First-principles data

V₃Mo₅ [P4/mmm, tetragonal], Ti incorporated on the vanadium sublattice (Ti_V) (site 2 of 2), 8.33% Ti substitution; DFT-r2SCAN; unit-cell parameter a 3.090 Å; c 12.33 Å; average distance from the dopant site to its 8 nearest neighbors 2.695 Å; relative change in volume per atom 0.505 %
Ca5Sn2Sb [Fmmm], Pb substituting for Sn, 1 in 8; DFT-r2SCAN; unit-cell parameter a 11.54 Å; lattice constant b 11.53 Å; c 15.08 Å; average distance from the dopant site to its 9 nearest neighbors 3.224 Å; relative change in volume per atom 0.248 %